| Formula | System | Functional | Remark | Most stable charge state over the full E<sub>F</sub> range of the a-In<sub>3</sub>GaZn<sub>2</sub>O<sub>8</sub> bandgap [e] |
|---|---|---|---|---|
| missing O atom with H added, near the boundary of amorphous HfO<sub>2</sub> on amorphous In<sub>3</sub>GaZn<sub>2</sub>O<sub>8</sub> | 2.9 Å into the amorphous In3GaZn2O8 from interface 1 | DFT (r2SCAN) | one site in one model; shallow levels aren't counted; the passivant doesn't stay bonded at the defect; includes a wider rearrangement of the stack; its depth differs with its charge | 3 |